DFT results

When monoclinic Rb₂BaMgCl₆ (P2₁/c) is calculated with DFT-HSE06, the calculated band gap is 6.63 eV.

We ran r2SCAN+U on AcInPuO6 (P-31c) and found that its calculated band gap is 1.36 eV.

We ran DFT-HSE06 on NaTiP2O7 (P21/c) and found that its calculated band gap is 3.12 eV.

We ran DFT-HSE06 on KNaCa2Cl6 (R3) and found that its calculated band gap is 6.88 eV.

We ran r2SCAN+rVV10 on La2CeBr6 (C2/m) and found that its calculated band gap is 0.11 eV.

When NaCHN4·H2O (Pmma) is calculated with r2SCAN+rVV10, the calculated band gap is 5.05 eV.

When rhombohedral SrBi₂Al₂O₇ (R32) is calculated with DFT-HSE06, the calculated band gap is 4.59 eV.

We ran r2SCAN+rVV10 on triclinic Rb₂TlCu₂Cl₆ (P-1) and found that its calculated band gap is 0.00 eV.

We ran DFT-HSE06 on K2UTiN4 (P2/m) and found that its calculated band gap is 1.79 eV.

When monoclinic CoV₂F₉ (C2) is calculated with DFT-HSE06, the calculated band gap is 0.00 eV.

When tetragonal KCu₂F₈ (I422) is calculated with DFT-HSE06, the calculated band gap is 0.00 eV.

When LaTcRhSi2 (I-4m2) is calculated with DFT-r2SCAN, the calculated band gap is 0.00 eV.

When orthorhombic Y₂Zr₂₄O₅₁ (Pmm2) is calculated with DFT-HSE06, the calculated band gap is 3.96 eV.

When filled skutterudite ThRu₄P₁₂ is calculated with DFT-HSE06, the calculated band gap is 0.38 eV.

When triclinic Zn₂(HPO₃)₂·5H₂O (P-1) is calculated with DFT-HSE06, the calculated band gap is 7.07 eV.

We ran DFT-HSE06 on trigonal Li₂PaF₆ (P-31m) and found that its calculated band gap is 3.81 eV.

We ran DFT-r2SCAN on monoclinic YPd₈P₂ (C2/m) and found that its calculated band gap is 0.00 eV.

We ran DFT-HSE06 on SrY2Te4 (Pnma) and found that its calculated band gap is 1.45 eV.

We ran DFT-HSE06 on monoclinic Nb₄CTe₅ (C2/m) and found that its calculated band gap is 0.00 eV.

When orthorhombic La₄SiSbN (Cmcm) is calculated with r2SCAN+rVV10, the calculated band gap is 0.00 eV.

When trigonal RbKPaCl₆ (P-31c) is calculated with DFT-HSE06, the calculated band gap is 3.48 eV.

When Al2AsSe4 (P4/nnc) is calculated with DFT-HSE06, the calculated band gap is 2.41 eV.

We ran DFT-r2SCAN on Ni4PdCu7 (P-1) and found that its calculated band gap is 0.00 eV.

We ran DFT-r2SCAN on YBiGeO5 (Pbca) and found that its calculated band gap is 4.06 eV.

When ZrNb5Mo6 (Immm) is calculated with DFT-r2SCAN, the calculated band gap is 0.00 eV.

We ran DFT-HSE06 on Zr4Ru7P6 (Im-3m) and found that its calculated band gap is 0.00 eV.

When trigonal NaCaDyF₆ (P3) is calculated with DFT-HSE06 (remark: 4f levels left out), the calculated band gap is 9.92 eV.

When triclinic C₁₀H₁₀MnN₈O₆ (P-1) is calculated with DFT-HSE06, the calculated band gap is 4.26 eV.

We ran DFT-r2SCAN on Hf2CSb (R-3m) and found that its calculated band gap is 0.00 eV.

When hexagonal NaAgBrCl (P-6m2) is calculated with DFT-HSE06, the calculated band gap is 3.08 eV.

When triclinic C₁₀H₉N₃O₂S₂ (P-1) is calculated with r2SCAN+rVV10, the calculated band gap is 1.63 eV.

We ran DFT-HSE06 on trigonal CaAl₂Si₂ (P-3m1) and found that its calculated band gap is 0.00 eV. As measured, it has a band gap of 0 eV (CaAl2Si2 type, a metal, no gap).